Simulation summary

skutterudite Co2Ge3S3 | r²SCAN | calculated bandgap energy 0.75 eV
Sn2NaP2 (No. 166) | r²SCAN+rVV10 | ΔE_f -0.30 eV/atom
Ba2TeCl2 (No. 164) | r²SCAN+rVV10 | highest principal lattice thermal conductivity (LTC) at room temperature from an r2SCAN phonon BTE calculation 3.43 W m-1 K-1
W2InNaO8 (No. 13) | r²SCAN | density ρ 7.10 g/cm^3 | energy relative to the most stable decomposition products -31 meV per atom | E_coh 5.78 eV/atom; vs experiment: density = 7.14 g/cm³ (X-ray density, X-ray diffraction)